Simulation summary

Q: What does MACE-MPA-0+D3(BJ) (machine-learned potential) give for ordered Na0.5Li0.5C (Imm2)?
A: The formation energy referenced to the Immm phases of LiC and NaC is 74.44 meV/atom.